Simulation summary

Calculations on an O atom (in C2H6GaO3; bonded to 2 O) of the adsorbed product of the step O-GaMe2* + O3 → O-GaMe(OOOMe)* (earlier: GaMe3 binds at O-H and loses Me as CH4) on α-cristobalite SiO2(101) surface with 4.9 single silanol groups per nm² (surface coverage 0.61 nm⁻²) with r2SCAN ΔSCF on r2SCAN+rVV10 geometries (remark: not checked against measurements; the product may have lower forms; less sure, as electrons probably drifted into a level that the hole pulls down) yield an O 1s CLS vs. O bonded to 2 O in gas-phase O3 of -7.21 eV and a final-state relaxation contribution to the O 1s core-level shift, referenced to O bonded to 2 O in the free O3 molecule of -2.11 eV.